DFT results

Formula  Symmetry  System  Method  Result  expt.
GeSi₄  No. 160  ε_biax = +2% in the (101̄0) plane  GFN1-xTB (tight binding)  mean atomic volume 23 A^3/atom  -
VFeCa₂O₆  No. 123  -  SevenNet-0 (machine-learned potential)  bulk modulus B0 146 GPa  -
Zn₂TlNaF₆  No. 25  2.5 GPa  WC  average electron effective mass 0.60 m_0  -
Pb₃STe₂  No. 139  ε_biax = -0.8% in the (001) plane  r²SCAN  average electron effective mass 0.20 m_0  -
low quartz (SiO₂)  -  ε_biax = -1% in the (0001) plane  HSE06@PBE  computed bandgap 7.6 eV  unstrained SiO2 (quartz, P3121): band gap 9.0 eV (approximate)
GeSnO4  F-43m  -  GGA-PBEsol  ρ 2.844 g/cm^3; average nearest-neighbor distance 1.768 Å; unit-cell edge length a 8.417 Å; average Sn-site bond length (4 nearest neighbors) 1.904 Å  -
NaH  No. 225  under biaxial strain of +1% in the (001) plane, other dimensions fixed  HSE06@PBE  computed minimum direct band gap 5.757 eV  -
WMoZn₆N₈  No. 6  ε_biax = +1% in the (010) plane  MACE-MPA-0 (machine-learned potential)  strain energy 1.757 meV atom⁻¹; average of the two in-plane principal stresses (tension taken as positive) 2.225 GPa  -